Formula  Case  Method  Remark  Result
amorphous In-Ga-Zn oxide (In:Ga:Zn = 2:1:1)  In atom (bonded to 6 O; 3.96 Å from the defect) at an O vacancy holding one H (charge -1; as H on metal; the missing O was bonded to 2 In and 1 Ga; nearest metals In at 1.9 Å, Ga at 2.1 Å, In at 2.3 Å, Zn at 2.7 Å and Zn at 3.2 Å)  r²SCAN  not checked against measurements; a learned potential made the glass; it may ionize in a larger cell; metals trap two of the electrons, and in HSE06 such forms are almost never as stable as charge +1; without the cell's charged background, about 0.2 eV higher per unit of positive charge; with the core hole its sign may differ  In 1s XPS binding energy shift (initial-state approximation) referenced to the mean of all In sites in the defect-free film -0.90 eV; defect-induced initial-state shift in the In 1s binding energy of the same atom -0.03 eV
aqueous conversion of [Co(C2H2N3)(H2O)5]⁺ (octahedral, quartet, ligand bound by 1 ring N) to [Co(C2H2N3)(H2O)4]⁺ (trigonal bipyramidal, quartet, ligand bound by 1 ring N)  balanced by liquid water; ligand, in any protonation state: 1,2,3-triazole  PBE0-D3(BJ)/SMD//B3LYP-D4 with no outer waters  not checked against measurements  ΔG°(25 °C) 8.7 kJ mol⁻¹